{"compound": "cubic gallium arsenide", "system": "silver-for-gallium substitution, net spin 2 μB at charge 0 and 1 μB at charge -1", "method": "DD-r2SCAN", "remark": "the carrier changes its orbital on the way; such barriers missed their lab check, and real ones can be far lower", "Marcus barrier for electron capture in charge state 0 [eV]": 2.49, "Marcus activation energy for hole capture by the defect in charge state -1 [eV]": 0.21}
{"compound": "otherwise clean AlN(10-10) surface", "system": "reaction H2O(g) + H* → OH* + H2(g) (exchange with a surface group; the molecule's H atom bonds to the surface group's H atom, and the rest of the molecule stays on the surface) at a surface Al atom, 1.23 nm² cell", "method": "rev-vdW-DF2//r2SCAN+rVV10", "remark": "not checked against measurements", "ΔE_ads before reaction (negative if bound) [eV]": -1.42, "ΔE_rxn from the separated reactants to the separated products [eV]": -1.17, "E_rxn with the gaseous product still adsorbed, relative to the separated reactants [eV]": -1.37, "desorption energy E_des (gaseous product) [eV]": 0.20}
{"compound": "4H-SiC", "space_group": "P63mc", "system": "C on Si's site next to C on Si's site, 4H polytype, charge +1, C1 symmetry, local vibrational mode: the highest of 5", "method": "HSE06 at r2SCAN's lattice", "remark": "may lie within the host's longitudinal optical band", "mode frequency (harmonic) [cm⁻¹]": 1039}
{"compound": "fluorite calcium fluoride", "system": "sodium-for-calcium substitution, net spin 2 μB at charge +1 and 1 μB at charge 0", "method": "HISS", "remark": "such values missed their lab check", "vertical optical emission energy, conduction band to defect, charge +1 before capture [eV]": 5.86, "vertical valence-band-to-defect transition energy, initial charge +1 [eV]": 4.74}
{"compound": "gaseous Rh(NMe2)", "system": "name: (dimethylamido)rhodium", "method": "binary-encounter-Bethe (BEB) theory on G0W0 levels//ωB97X-D3(BJ)", "remark": "not checked against measurements", "maximum total electron-impact ionization cross section [Å²]": 18.0, "electron energy at which the ionization cross section peaks [eV]": 70}
{"compound": "cubic gallium antimonide", "space_group": "No. 216", "system": "Sb-site O in the core of the 90° Sb-core Shockley partial, Burgers vector 1/6⟨112⟩, line along ⟨110⟩, glide plane (111), core structure: glide set, with the double-period reconstruction, one defect per 17.3 Å of line", "method": "r2SCAN", "nearest-neighbor distance of O in bulk, q = -1 [Å]": 1.96, "q_Löwdin(O), bulk, defect charge -1 [e]": -0.68}
{"compound": "H interstitial in amorphous In-Ge-O (In:Ge = 5:1)", "system": "155-atom sample no. 6, Fermi level at the conduction band minimum, against ½H2", "method": "HSE06", "remark": "a learned potential made the glass; not checked against measurements", "ΔEf of the most stable configuration among the sites, q = +1 [eV]": -1.43, "defect formation energy at the lowest-energy site (q = -1, only the hydride counted for q = -1) [eV]": 1.11}
{"compound": "baddeleyite-type hafnium oxide", "system": "fluorine-for-oxygen substitution paired with a lutetium-for-hafnium substitution, charge +1, spin 1/2, on the O site with 3 Hf at a mean 2.08 Å, about C1 symmetry, nucleus: O with 2 Hf at 2.13 to 2.15 Å and 1 Lu at 2.38 Å, with the most spin", "method": "PBEsol on HSE06 geometries", "¹⁷O A_iso [MHz]": -18.7, "axial component of the ¹⁷O hyperfine tensor, (A∥ − A_iso)/2 [MHz]": -66.3, "electric quadrupole interaction constant eQV_zz/h of O-17 [MHz]": -7.36, "Voronoi spin population of the atom [electrons]": 0.452}
{"compound": "cubic cadmium telluride", "space_group": "No. 216", "system": "in hydrostatic tension", "method": "RPBE", "remark": "past the first instability in r2SCAN", "hydrostatic stress σh (tension positive) at 12% average linear strain [GPa]": 4.50, "hydrostatic stress σh (tension positive) at 14% average linear strain [GPa]": 4.55, "hydrostatic stress σh (tension positive) at 16% average linear strain [GPa]": 4.52, "hydrostatic stress σh (tension positive) at 18% average linear strain [GPa]": 4.41}
{"compound": "the aqueous reaction H2O2 + AlCl2(AsH2)(H2O) → H2O + AlCl2(OAsH2)(H2O)", "system": "undissociated molecules at 1 mol/L in pure water, no explicit solvent", "method": "PBE0-D3(BJ)/SMD//B3LYP-D4", "remark": "checked against only a few measurements", "Gibbs free energy of reaction at 25 °C [kJ/mol]": -374.9}
{"compound": "van der Waals stack of 5 MoSe2 sheets in the order AbA, BcB, AbA, CaC, AbA", "system": "sites lettered from the bottom, anions in capitals", "method": "LDA", "remark": "not checked against measurements", "absolute VBM position (referenced to the vacuum above) [eV]": -5.159, "E_CBM − E_vac (top side) [eV]": -4.362}
{"compound": "rhombohedral lithium tantalate", "space_group": "No. 161", "system": "LiNbO3-type structure, in biaxial tension in (0001), equal strains in the plane, free along its normal", "method": "r2SCAN", "remark": "not checked against measurements; approximate; only a few wavevectors were tested", "Cauchy stress at the first lattice instability (elastic type) [GPa]": 11.0, "in-plane equibiaxial strain ΔL/L0 at which the lattice first becomes unstable [%]": 6.2}